{"compound": "V_O near the SiO2/Si(001) interface, model 3", "system": "0.9 Å into the Si from interface 1, total charge 0, reaction: among the atoms of Si-Si + NH3, a step that breaks N-H and forms Si-H", "method": "r²SCAN+rVV10", "remark": "one path at one site in one model; a more direct path may be much lower; not checked against measurements", "TS energy referenced to the separated reactants, neutral site and gas-phase NH3 [eV]": -0.11}
{"compound": "an O vacancy near the interface of SiO2 on the polar faces of 4H-SiC", "system": "3.5 Å into the amorphous SiO2 from interface 1, the Si face, (0001), of 4H-SiC against SiO2, total charge 0, reaction: Si-Si + NH3 → Si-NH2 + H-Si", "method": "HISS", "remark": "one path at one site in one model; the bonds that change differ from those named; more than one step, with one saddle converged; not checked against measurements", "TS energy referenced to the separated reactants, neutral site and gas-phase NH3 [eV]": 3.37}
{"compound": "regular Ge-Ge bond site in the near-interface region of Ge(001) with a nitrided GeO2 dielectric", "system": "1.1 Å into the Ge from interface 2, total charge 0, reaction: among the atoms of Ge-Ge + NH3, a step that breaks Ge-N, Ge-Ge and N-H and forms Ge-H, Ge-H, Ge-O and Ge-N", "method": "HSE06 hybrid DFT", "remark": "one path at one site in one model; a more direct path may be much lower; an end point may not be fully relaxed; more than one step, with one saddle converged; not checked against measurements", "TS energy referenced to the separated reactants, neutral site and gas-phase NH3 [eV]": 2.65}